Calculated properties

tetragonal V₂CrMn₅B₂ (No. 127); r2SCAN + spin-orbit coupling; orbital moment per Cr atom (M ∥ c) -0.013 Bohr magnetons; local orbital moment on Cr for spin quantisation along the a axis -0.011 Bohr magnetons
NiPdAu (P4/nmm); r2SCAN + spin-orbit coupling; orbital moment per Pd atom (M ∥ c) 0.018 Bohr magnetons; local orbital moment on Pd for spin quantisation along the a axis 0.015 Bohr magnetons
orthorhombic Ti₃Fe₄Ge₂Si₂ (No. 71); r2SCAN + spin-orbit coupling; local orbital moment on Fe for spin quantisation along the a axis 0.062 Bohr magnetons; local orbital moment on Si for spin quantisation along the a axis -0.001 Bohr magnetons; orbital moment per Fe atom (M ∥ c) 0.057 Bohr magnetons; orbital moment per Si atom (M ∥ c) -0.003 Bohr magnetons
tetragonal FeRh₂Cu (No. 123); r2SCAN + spin-orbit coupling; orbital moment per Fe atom (M ∥ c) 0.064 Bohr magnetons; orbital moment per Rh atom (M ∥ c) 0.055 Bohr magnetons; local orbital moment on Fe for spin quantisation along the a axis 0.056 Bohr magnetons; local orbital moment on Rh for spin quantisation along the a axis 0.059 Bohr magnetons; local orbital moment on Cu for spin quantisation along the a axis 0.000 Bohr magnetons
BiMnSbO6 (P-31c); r2SCAN + spin-orbit coupling; orbital moment μ_L of Mn for spins parallel to [0.46 0 1] -0.018 Bohr magnetons; orbital moment μ_L of Mn for spins parallel to [1 0 −0.12] -0.018 Bohr magnetons
monoclinic ZrCoZn₁₁ (No. 12); r2SCAN + spin-orbit coupling; orbital moment μ_L of Zr for spins parallel to [1 0 −0.41] 0.005 Bohr magnetons; orbital moment μ_L of Co for spins parallel to [1 0 −0.41] 0.093 Bohr magnetons; Zr orbital moment for magnetization along the b axis 0.006 Bohr magnetons
tetragonal FePd₄PtP (No. 123); r2SCAN + spin-orbit coupling; orbital moment per Fe atom (M ∥ c) 0.067 Bohr magnetons; orbital moment per Pt atom (M ∥ c) 0.079 Bohr magnetons; local orbital moment on Fe for spin quantisation along the a axis 0.065 Bohr magnetons; local orbital moment on Pt for spin quantisation along the a axis 0.071 Bohr magnetons
CaLaNi17 (R3m); r2SCAN + spin-orbit coupling; orbital moment per La atom (M ∥ c) -0.011 Bohr magnetons; local orbital moment on La for spin quantisation along the a axis -0.010 Bohr magnetons